Simulation summary

Mg25Sn2Te27 in Imm2, dopant pair: middle by PBEsol => calculated largest spacing between adjacent energy levels near the Fermi level 1.214 eV, calculated HOMO-LUMO gap 1.214 eV